Computed values

crystal; space group; functional; surface energy [J/m2]
(120) MgIn4Al2SiP8 surface; P2; r2SCAN+rVV10; 0.96